Calculated properties

r2SCAN+rVV10 gives amorphous Si61La34Al5 oxynitride with 19% N (remark: a learned potential made the glass) a mean Born effective charge (BEC) on aluminum atoms of 2.76 e, a mean Born effective charge (BEC) on lanthanum atoms of 4.01 e, a mean Born effective charge (BEC) on nitrogen atoms of -2.37 e, a mean Born effective charge (BEC) on oxygen atoms of -2.03 e and a mean Born effective charge (BEC) on silicon atoms of 3.19 e.